Crystal & Case & Theory & Remark & O–Hf bond length [Å] & Oxygen–nitrogen bond distance to the adsorbate [Å] \\
\hline
bare monoclinic HfO2(001) & surface O atom (bonded to Hf, and to N of the adsorbate; 0.4 Å above the adsorbate-free surface's top heavy atom; one of 2 alike) beside reacted NF3 (split into N (on O) and 3 × F (on Hf)), coverage 0.95 per nm² & r2SCAN+rVV10 & the surface is metastable, as it has a lower form; other products may be lower & 2.09 & 1.28 \\